Calculated properties

RPBE//rev-vdW-DF2 gives the reaction Mo(PhEt)* + O* → Mo(cyclo[C(CHCH3)CHCHCHCHCH])* + OH* on Mo(110) (PhEt: ethylbenzene) (remark: this method puts whole depositions too far uphill) an energy change of the surface reaction, each species adsorbed on its own of 0.99 eV.
RPBE//rev-vdW-DF2 gives the formation of cyclo[CH₂CHCHCHCHCH]* and H* from 1,3-cyclohexadiene adsorbed on Ru(101̄1) (chd: 1,3-cyclohexadiene) (remark: not checked against measurements) an energy change of the surface reaction, each species adsorbed on its own of -0.65 eV.
HSE06-D3(BJ)//r2SCAN+rVV10 gives the reaction [C4H10O3P]* + Mo(cht)(CO)3 → [C4H10O3P]Mo(cht)(CO)2* + CO (Mo(cht)(CO)3 = tricarbonyl(cycloheptatriene)molybdenum) at a full inhibitor layer of butylphosphonic acid (bound by BuPO3H2 + OH* → PC4H10O3* + H2O; 3.4 per nm²) on amorphous SiO2 with 4.1 OH per nm² (1.45 nm² cell) (remark: not checked against measurements; one patch of a glass that a learned potential made; the slab has a lower form) an energy change of reaction from isolated reactants to adsorbed products of 0.64 eV.